compound	symmetry	system	functional	remark	result
TiNbMo	P3m1	-	OFR2	-	near-Fermi-level density of states (DOS, window half-width ≈ 0.2 eV) 1.190 states/eV per atom; mean carrier speed at the Fermi energy 3.184 10⁵ m/s
AlAu2	-	(110)-cut slab, about 10 Å thick, with Cu for the outermost Au	DFT-LDA	-	near-Fermi-level density of states (DOS, window half-width ≈ 0.2 eV) 0.259 states/eV per atom
Hf5MoRu4	P4/mmm	(110) surface, 9.1 Å film	HSE06 hybrid DFT	-	near-Fermi-level density of states (DOS, window half-width ≈ 0.2 eV) 0.567 states/eV per atom
monoclinic Ag2Al(010) slab	P21/m	10.4 Å film	HISS	doubtful	near-Fermi-level density of states (DOS, window half-width ≈ 0.2 eV) 0.233 states/eV per atom
hexagonal AgPd5Sn3(11-20) slab	P63/mcm	7.9 Å film	r2SCAN meta-GGA	-	near-Fermi-level density of states (DOS, window half-width ≈ 0.2 eV) 0.449 states/eV per atom
Ir2Ni	I4/mmm	(001) surface, 21.6 Å film	DFT-LDA	-	near-Fermi-level density of states (DOS, window half-width ≈ 0.2 eV) 1.404 states/eV per atom
N5ScZr4	-	(110)-cut slab, about 10 Å thick ({210} on the underlying cubic axes), with C for the outermost N	r2SCAN meta-GGA	-	near-Fermi-level density of states (DOS, window half-width ≈ 0.2 eV) 0.272 states/eV per atom
Sc2Ni6Si	P-3m1	(0001) surface, 10.6 Å film	HSE06 hybrid DFT	-	near-Fermi-level density of states (DOS, window half-width ≈ 0.2 eV) 0.213 states/eV per atom
In4Bi	C2/m	-	HSE12s	-	near-Fermi-level density of states (DOS, window half-width ≈ 0.2 eV) 0.415 states/eV per atom
LuNiAl2	Cmcm	-	DFT (PBEsol)	-	near-Fermi-level density of states (DOS, window half-width ≈ 0.2 eV) 0.416 states/eV per atom
Ti2PdN	R-3m	-	HSE06 hybrid DFT	-	near-Fermi-level density of states (DOS, window half-width ≈ 0.2 eV) 0.403 states/eV per atom; mean carrier speed at the Fermi energy 4.343 10⁵ m/s
tetragonal Al2Ni2PtRu(110) slab	P4mm	5.9 Å film	HSE06 hybrid DFT	-	near-Fermi-level density of states (DOS, window half-width ≈ 0.2 eV) 0.641 states/eV per atom
CaLaSe2	I41/amd	(001) surface, 17.8 Å film	HISS	doubtful: the k-mesh, or the interpolation on it, may be too coarse	near-Fermi-level density of states (DOS, window half-width ≈ 0.2 eV) 0.259 states/eV per atom
tetragonal FeRhTi4(110) slab	P4/mmm	6.4 Å film	HSE06 hybrid DFT	-	near-Fermi-level density of states (DOS, window half-width ≈ 0.2 eV) 0.832 states/eV per atom
TaAu	-	(101) film, about 12 Å thick ({111} on the underlying cubic axes), with Nb for the outermost Ta	r2SCAN meta-GGA	-	near-Fermi-level density of states (DOS, window half-width ≈ 0.2 eV) 0.756 states/eV per atom
hexagonal AlAsC2Nb4(11-20) slab	P-6m2	8.0 Å film	r2SCAN+D3(BJ)	-	near-Fermi-level density of states (DOS, window half-width ≈ 0.2 eV) 0.619 states/eV per atom